Calculated properties

| compound | symmetry | case | theory | remark | result |
|---|---|---|---|---|---|
| AlMe3 adsorbed on bare anatase TiO2(001) | - | coverage 0.78 per nm², reacted: split into AlCH3 (on O) and 2 × CH3 (on Ti), 2 Al-C bonds opened | HSE06-D3//r²SCAN+rVV10 | not checked against measurements; the real surface's reconstruction is left out; counts from the monomer, though the vapour can be largely dimers; other products may be lower | reactive adsorption energy from the gas (negative if exothermic) -4.28 eV |
| hydroxylated m-ZrO₂(-111) with 4.5 bridging OH/nm² | - | reaction [C4H10O3P]H* + Ru(EtCp)2 → [C4H10O3P]Ru(EtCp)* + EtCpH (Ru(EtCp)2 = bis(ethylcyclopentadienyl)ruthenium) at a full inhibitor layer of butylphosphonic acid (bound by BuPO3H2 + OH* → PC4H10O3* + H2O; 4.5 per nm²), less one molecule per cell,, 1.33 nm² periodic slab, gas held at 10 Pa | transition-state theory on HSE06-D3(BJ)//r²SCAN+rVV10 | not checked against measurements; from a constrained structure, not a true saddle; the reference layer relaxed to a lower form; with estimated vibrations | Arrhenius activation energy of the reaction from the adsorbed state (250 °C) 3.12 eV; log10 of the rate constant of the reaction from the adsorbed state in s⁻¹ (250 °C) -17.6; log10 of the reverse rate constant in s⁻¹ (250 °C) 3.2; log10 of the reaction probability per collision (250 °C) -27.6 |
| In-Ga-Zn oxide (amorphous, 2:2:1 metal atomic ratio) | - | Ga atom (bonded to 4 O at 1.83 to 1.86 Å) (the 3rd highest in coupling of 3 such), defect-free, melt-quenched sample 8 | r2SCAN meta-GGA | such values missed their lab check; a learned potential made the glass | quadrupole coupling C_Q of ⁷¹Ga -9.7 MHz; field-gradient asymmetry η 0.46 |
| Si-terminated tetragonal WSi₂(112) with one W atom 5.1 Å below the surface replaced by Pt | - | - | BEEF-vdW on rescaled rev-vdW-DF2 geometries | the same calculation in rev-vdW-DF2 missed its lab check on pure metals | substitution energy (Pt taken from solid Pt, W returned to solid W) 1.09 eV |
| amorphous InGaZnO4 | - | O atom (neighbours Ga at 1.89 Å (which has 4 O), Ga at 1.90 Å (5 O), In at 2.08 Å (6 O)), defect-free, quenched sample 2, 1 eV broadening, energy scale calibrated to ZnO's measured peak | LAK with a full core hole on r²SCAN geometries | such values missed their lab check; a learned potential made the glass | onset of the O K-edge absorption (where the cross-section reaches 0.25 Mb) 532.27 eV; centroid of the O K-edge absorption (over 528 to 548 eV) 538.85 eV; peak energy of the O K-edge absorption (1st of 3 peaks) 533.8 eV; peak energy of the O K-edge absorption (2nd of 3 peaks) 536.8 eV; peak energy of the O K-edge absorption (3rd of 3 peaks) 540.1 eV |
| gaseous CH2FCl | - | name: chlorofluoromethane | ωB97X-D3(BJ) | - | C-H distance (center to ligand) 1.089 Å; C-F distance 1.364 Å; C-Cl distance 1.767 Å; Cl-C-F angle 110 degrees; Cl-C-H angle 108 degrees; F-C-H angle 109 degrees |
| ZnEt2 adsorbed on bare CoSi2(111), ending in a Si-Co-Si trilayer | - | coverage 0.91 per nm², reacted: split into ZnC2H5 (on Co and Si) and C2H5 (on Si), 1 Zn-C bond opened | r²SCAN+rVV10 | - | nonlocal dispersion term of the adsorption energy -0.51 eV |
| NiSi | Pnma | bound He–vacancy pair, with the vacancy on the Si site,, He with 6 Ni and 4 Si neighbors, including vacancy formation, chemical potentials from gaseous He and pure Si | PBEsol on rescaled r²SCAN geometries | not checked against measurements | solution energy (without zero-point energy) 3.55 eV; solution energy (with zero-point energy from r2SCAN) 3.62 eV |